Crystal, Symmetry, Theory, Width of the hyperbolic region [eV], Interband ε2 averaged over 800–2500 nm
NiNTe, #14, r2SCAN+rVV10, 0.30, 8.9